Simulation summary

## Cl6 Cr1 K2 Pb1 (P1̄, #2)
r2SCAN+U+rVV10 shifted to the HSE06 gap results
real part of the refractive index at 589 nm with the electric field 23° off the a axis: 1.81
refractive index at 589 nm in a direction 22° from the b axis: 1.83
principal index of refraction at λ = 589 nm with vibration direction 55° from c: 1.87

## Cr1 Ni14 Sb1 (P4/mmm, #123)
r2SCAN results
abs(m_spin) on Cr (SOC): 2.83 μ_B
total spin mag. moment incl. SO coupling: 4.43 μB per formula unit

## Rb4ZnSb2 (R-3m)
r2SCAN+rVV10 results
formation enthalpy: -0.54 eV per atom

## Tl2CuPa2S6 (C2/m)
r2SCAN+rVV10 results
V/N: 27.9 Å³ per atom

## Ag2 Li1 P1 S4 (I4̄, #82)
r2SCAN results
electron DOS effective mass: 0.35 m₀
electron effective density of states (Nc) at room temperature: 5.1e+18 cm⁻³
gap to the next-higher conduction band: 0.54 eV
hole eff. mass: 1.2 m₀
hole density-of-states effective mass: 2.8 m₀
valence-band effective DOS at room temperature: 1.2e+20 cm⁻³

## C₁₄H₂₁NO (P2₁, #4)
r2SCAN+rVV10 results
electron DOS effective mass: 23 m₀
electron effective density of states (Nc) at room temperature: 2.7e+21 cm⁻³
gap to the next-higher conduction band: 0.00 eV
hole eff. mass: 24 m₀
hole density-of-states effective mass: 17 m₀
valence-band effective DOS at room temperature: 1.8e+21 cm⁻³

## In12 La4 Pd1 (Im3̄m, #229)
r2SCAN results
remark: metallic, and in good metals electrons carry most of the heat
Pugh's ductility index (B/G): 1.57
longitudinal sound velocity: 3.86 km/s
transverse wave speed c_T: 2.27 km/s
Debye velocity: 2.51 km/s
θ_D: 252 K
κ_ph,min: 0.53 W/m·K

## K1 Pr1 S2 (R3̄m, #166)
r2SCAN+rVV10 results
conduction-band effective mass: 0.56 m₀